DFT results

Compound, Case, Functional, Remark, "E_B (positive = exothermic binding) from 2 atomic F, same charge +1 on both sides of the reaction [eV]", "E_B (positive = exothermic binding) from 2 atomic F, same charge 0 on both sides of the reaction [eV]", Binding energy (positive if bound) relative to 2 free F atoms (Fermi level at mid-gap of monoclinic HfO2) [eV], Binding energy (positive if bound) relative to 2 free F atoms (Fermi level at the CBM of monoclinic HfO2) [eV]
V_O with 2 added F near the m-HfO2(001)/a-SiO2 interface, 0.7 Å from interface 1 in m-HfO2, HSE, one site in one model; not checked against measurements, 8.66, 12.00, 9.25, 12.00